Task: estimate the HSE result for the (O_N + V_B) complex in h-BN (at the measured lattice, charge -1, spin 1/2, about C2v symmetry, nucleus: B with 3 N at 1.39 to 1.47 Å, 1.39 Å from the atom with the most spin, mean of 2 alike) (remark: in a test radical the isotropic part was over 25% off the all-electron value).
Answer: isotropic hyperfine parameter a for ¹¹B -8.40 MHz and axial part b of the boron-11 hyperfine tensor (where A∥ = a + 2b) 3.33 MHz